Calculated properties

formula  symmetry  theory  result  experiment
tetragonal Sr4Ti3GeO12  P4/m, #83  HSEsol  crystallographic density Dx 5.57 g/cc; decomposition energy (negative if stable) 2 meV/atom  -
cubic CaPbCu6Al8O24  Pm-3, #200  r²SCAN  crystallographic density Dx 5.67 g/cc; cohesive energy of the solid 5.24 eV atom⁻¹  -
monoclinic BTe  C2/m, #12  r²SCAN  crystallographic density Dx 5.13 g/cc; decomposition energy (negative if stable) 101 meV/atom; cohesive energy of the solid 4.13 eV atom⁻¹  -
monoclinic Al10Si2O19  Pm, #6  r²SCAN  crystallographic density Dx 3.02 g/cc; decomposition energy (negative if stable) 75 meV/atom; cohesive energy of the solid 6.38 eV atom⁻¹  Al5SiO9.5 (alloy, mullite, Pbam): density 3.11 g/cm³ (single crystal, 298 K)
orthorhombic MnTi4GeO12  Cmmm, #65  r2SCAN+U  crystallographic density Dx 4.68 g/cc; decomposition energy (negative if stable) 22 meV/atom  -
Ti2NiPd5  Cmcm  r²SCAN  crystallographic density Dx 10.00 g/cc; decomposition energy (negative if stable) 33 meV/atom; cohesive energy of the solid 4.91 eV atom⁻¹; DOS at EF 0.26 per eV per atom  -
monoclinic Cs3NbTeS3  Pm, #6  r2SCAN+rVV10  crystallographic density Dx 3.90 g/cc; decomposition energy (negative if stable) 20 meV/atom; cohesive energy of the solid 3.99 eV atom⁻¹  -
trigonal LaBiGeO6  P312, #149  r²SCAN  crystallographic density Dx 6.83 g/cc; decomposition energy (negative if stable) 46 meV/atom; cohesive energy of the solid 5.07 eV atom⁻¹  -
RbZr2OTeSe  P4/mmm  r2SCAN+rVV10  crystallographic density Dx 5.42 g/cc; decomposition energy (negative if stable) 120 meV/atom; cohesive energy of the solid 5.32 eV atom⁻¹; DOS at EF 0.34 per eV per atom  -
LiCoP2O7  P21  r2SCAN+U  crystallographic density Dx 3.13 g/cc; decomposition energy (negative if stable) 6 meV/atom  -
tetragonal Si2OSe3  P-4n2, #118  r²SCAN  crystallographic density Dx 3.41 g/cc; decomposition energy (negative if stable) 75 meV/atom; cohesive energy of the solid 4.37 eV atom⁻¹  -
tetragonal LiYH4  I4_1/a, #88  r²SCAN  crystallographic density Dx 2.53 g/cc; decomposition energy (negative if stable) 78 meV/atom; cohesive energy of the solid 3.06 eV atom⁻¹  -